{"compound": "MgCuP (11-20) surface", "space_group": "P6_3mc, #186", "system": "7.9 Å slab", "method": "HSE12s", "electron affinity [eV]": 2.84}
{"compound": "ZnHfN2 (110) surface", "space_group": "I-42d, #122", "system": "9.9 Å slab", "method": "HSE06", "electron affinity [eV]": 2.29}
{"compound": "Si4CGe3 (100) surface", "space_group": "I-42m, #121", "system": "7.9 Å slab", "method": "r2SCAN+SOC", "electron affinity [eV]": 4.87}
{"compound": "TeSe5 (100) surface", "space_group": "C2, #5", "system": "21.1 Å slab", "method": "HSE06@PBE", "electron affinity [eV]": 4.84}
{"compound": "Ca2Zn2SiGe (11-20) surface", "space_group": "P-6m2, #187", "system": "4.2 Å slab", "method": "HSE06", "electron affinity [eV]": 2.95}
{"compound": "SnGeBi2Se5 (010) surface", "space_group": "Cm, #8", "system": "8.7 Å slab", "method": "r²SCAN", "electron affinity [eV]": 4.28}
{"compound": "BaCrO4 (001) surface", "space_group": "Cmcm, #63", "system": "11.9 Å slab", "method": "GGA-PBEsol", "electron affinity [eV]": 4.46}
{"compound": "TlAlPo2 (101) surface", "space_group": "I4/mcm, #140", "system": "5.4 Å slab", "method": "HSE06", "electron affinity [eV]": 3.33}
{"compound": "Cs2CaI4 (100) surface", "space_group": "I4/mmm, #139", "system": "15.1 Å slab", "method": "r2SCAN+D3(BJ)", "electron affinity [eV]": 1.50}
{"compound": "HgZn2Se2Te", "space_group": "P3m1", "system": "(11-20) surface, 6.3 Å film", "method": "HISS", "electron affinity [eV]": 3.79}
{"compound": "KAuI4", "space_group": "P21/c", "system": "(001) surface, 20.3 Å film", "method": "r²SCAN", "electron affinity [eV]": 5.06}
{"compound": "TiMoGe4 (110) surface", "space_group": "F222, #22", "system": "8.5 Å slab", "method": "GGA-PBEsol", "electron affinity [eV]": 4.09}